DFT results

(101)-oriented alpha-cristobalite SiO₂ with 4.9 Q3 Si-OH surface sites per nm², band of the bend of OH bonded to Si (the higher in wavenumber of 2 such; one mode per cell) at the reacting site before the step O-Hf(C5H5)2Cl* + H2O → O-Hf(C5H5)2(OH)* + HCl (earlier: HfCp2Cl2 binds at O-H and loses Cl as HCl), computational cell 1.6 nm² in area by DFT (PBEsol) (remark: such values missed their lab check in r2SCAN+rVV10) → ν̃_harm 1008 cm⁻¹
zinc-blende GaAs (F-43m), As on Ga's site next to interstitial H, charge -1, C3v symmetry, local vibrational mode: the highest of 2, mainly a stretch of As-H by HSE06 at r2SCAN's lattice → ω_harm (64-site cell, 1 k-point) 1872 cm⁻¹
otherwise H-covered Si(111), band of the rock of BH3 bonded to Si (2 modes per cell) at the reacting site after the step B2H6(g) → BH3* + BH3(g) (at two neighbouring top atoms (bare Si and bare Si)), 1.2 nm² cell by r2SCAN+rVV10 (remark: the product may have lower forms) → mean harmonic wavenumber weighted by IR intensity 585 cm⁻¹, harmonic wavenumber after deuteration (H → D) 451 cm⁻¹
wurtzite GaN (P63mc), Fe on Ga's site next to P on N's site, charge 0, C3v symmetry, local vibrational mode: the highest of 2, 2-fold degenerate, in a phonon gap by RPBE at r2SCAN's lattice (remark: its lab check passed, but had no case like this) → ν_harm 449 cm⁻¹
amorphous Si3N4 with 4.3 NH2 and 4.3 NH per nm², band of the symmetric N-H stretch of hydrogen-bonded NH2 bonded to Si (mixed with the antisymmetric N-H stretch of weakly hydrogen-bonded NH2 bonded to Si; one mode per cell) at the reacting site before the step N-H* + HfCl4 → N-HfCl3* + HCl, 1.2 nm² cell by rev-vdW-DF2 (remark: such values missed their lab check in r2SCAN+rVV10; one small patch, and a learned potential made the glass) → ν̃_harm 3411 cm⁻¹
AlN(10-10) surface with each top-layer Al capped by one OH and each top-layer N by one H, band of the O-H stretch of weakly hydrogen-bonded OH bonded to Al and Mo (one mode per cell) at the reacting site after the step O-H* + MoO2Cl2 → O-MoO2Cl* + HCl, computational cell 0.9 nm² in area by rev-vdW-DF2 (remark: the product may have lower forms) → ν̃_harm 3555 cm⁻¹
hydroxylated α-Al₂O₃(0001) with a bridging OH density of 15.3 nm⁻², band of the Al-O stretch of OH bonded to two Al (the higher in wavenumber of 2 such; 3 modes per cell) at the reacting site after the step O-H* + Hf(MeCp)2Me(OMe) → O-Hf(MeCp)2(OMe)* + CH4, computational cell 1.4 nm² in area by DFT (PBEsol) (remark: such values missed their lab check in r2SCAN+rVV10; the product may have lower forms) → mean harmonic wavenumber weighted by IR intensity 696 cm⁻¹
monoclinic HfO₂, H at an interstitial site paired with Hf-site La, charge 0, C1 symmetry, local vibrational mode: the 2nd highest of 2, a bend or wag of H across its bond to O by HSE06 at r2SCAN's lattice → ν_harm 1001 cm⁻¹
wurtzite ZnO (P63mc), N on O's site next to interstitial Zn, charge +1, C1 symmetry, local vibrational mode: the 2nd highest of 3 found about its light atoms by RPBE at r2SCAN's lattice (remark: its lab check passed, but had no case like this; may lie within the host's longitudinal optical band) → ν_harm 595 cm⁻¹
monoclinic ZrO2 (P21/c), Mg on Zr's site, charge 0, C1 symmetry, local vibrational mode: the only one, mainly a stretch of O-O by PBEsol at r2SCAN's lattice (remark: its lab check passed, but had no case like this) → ν_harm 859 cm⁻¹
Ru(0001) with no preadsorbed species, band of the umbrella of CH3 bonded to two Ru (mixed with the antisymmetric deformation of CH3 bonded to two Ru; one mode per cell) at the reacting site after the step AlMe3 → AlMe2* + Me*, computational cell 1.0 nm² in area by r2SCAN+rVV10 (remark: such values missed their lab check in r2SCAN+rVV10; the product may have lower forms) → ν̃_harm 1336 cm⁻¹, harmonic wavenumber after deuteration (H → D) 994 cm⁻¹
Mo(110) with no preadsorbed species, band of the antisymmetric W-F stretch of F bonded to Mo and W (2 modes per cell) at the reacting site after the step WF6 → WF5* + F*, computational cell 1.1 nm² in area by DFT (PBEsol) (remark: such values missed their lab check in r2SCAN+rVV10; the product may have lower forms) → mean harmonic wavenumber weighted by IR intensity 499 cm⁻¹
wurtzite BeO (P6₃mc), vacant Be site paired with Be-site B, charge -1, Cs symmetry, local vibrational mode: the only one, mainly a stretch of O-B by RPBE at r2SCAN's lattice (remark: its lab check passed, but had no case like this; may lie within the host's longitudinal optical band) → ν_harm 1129 cm⁻¹
Ir(111) with no preadsorbed species, band of the symmetric C-H stretch of CH3 bonded to Si (2 modes per cell) at the reacting site after the step SiMe3* → SiMe2* + Me* (earlier: SiMe3(NMe2) dissociates at its bond to NMe2), computational cell 1.0 nm² in area by DFT (PBEsol) (remark: such values missed their lab check in r2SCAN+rVV10; the product may have lower forms) → mean harmonic wavenumber weighted by IR intensity 2905 cm⁻¹
Rh(111) with no preadsorbed species, band of the wag of NH2 bonded to two Rh (2 modes per cell) at the reacting site after the step N2H4 → NH2* + NH2* (N2H4 dissociates at its N-N bond), computational cell 1.0 nm² in area by r2SCAN+rVV10 (remark: such values missed their lab check in r2SCAN+rVV10; the product may have lower forms) → mean harmonic wavenumber weighted by IR intensity 723 cm⁻¹, harmonic wavenumber after deuteration (H → D) 566 cm⁻¹
amorphous InGaZnO₄ surface carrying 6.9 × 10¹⁴ OH/cm², band of the bend of OH bonded to two Zn (mixed with the Mo-O stretch of O bonded to Ga and Mo; the 2nd highest in wavenumber of 3 such; one mode per cell) at the reacting site before the step O-MoO2Cl* + H2O → O-MoO2(OH)* + HCl (earlier: MoO2Cl2 binds at O-H and loses Cl as HCl), computational cell 1.2 nm² in area by DFT (PBEsol) (remark: such values missed their lab check in r2SCAN+rVV10; one small patch, and a learned potential made the glass) → ν̃_harm 777 cm⁻¹
cubic In₂O₃, In-site Zn paired with O-site N, charge +3, C1 symmetry, local vibrational mode: the 3rd highest of 3 by PBEsol at r2SCAN's lattice (remark: its lab check passed, but had no case like this) → ν_harm 659 cm⁻¹
hydroxylated MgO(111) surface (13.1 bridging OH/nm²), gain peak (mostly the antisymmetric deformation of CH3 bonded to N) in the infrared difference spectrum (after less before, reacting groups only, field normal to the surface, 20 cm-1 line width) of the step O-H* + Hf(NMe2)4 → O-Hf(NMe2)3* + HNMe2, computational cell 0.9 nm² in area by r2SCAN+rVV10 (remark: such values missed their lab check in r2SCAN+rVV10; the product may have lower forms) → ν̃_harm 1507 cm⁻¹
zinc-blende ZnSe (F-43m), In on Zn's site next to interstitial H, charge 0, C3v symmetry, local vibrational mode: the 2nd highest of 2, a bend or wag of H across its bond to In, 2-fold degenerate by HSE06 at r2SCAN's lattice → ω_harm (64-site cell, 1 k-point) 695 cm⁻¹
hexagonal La₂O₃, H at an interstitial site paired with La-site Ge, charge +2, C1 symmetry, local vibrational mode: the highest of 3 found about its light atoms, mainly a stretch of O-H by PBEsol at r2SCAN's lattice (remark: rough, as the stretch pulls hard on its neighbours) → ν_harm 3143 cm⁻¹
zinc-blende InP, P-site Se paired with antisite P on the In sublattice, charge +1, C3v symmetry, local vibrational mode: the 3rd highest of 5, mostly of atoms other than the defect's P, 2-fold degenerate, in a phonon gap by r2SCAN meta-GGA (remark: its lab check passed, but had no case like this) → ν_harm 282 cm⁻¹, ω_harm (64-site cell, 1 k-point) 280 cm⁻¹
beta-Ga₂O₃, Ga-site Fe paired with Ga-site Be, charge 0, at a 6-fold site of Ga and a 4-fold site of Ga, C1 symmetry, local vibrational mode: the 2nd highest of 2 by RPBE at r2SCAN's lattice (remark: its lab check passed, but had no case like this; may lie within the host's longitudinal optical band) → ν_harm 791 cm⁻¹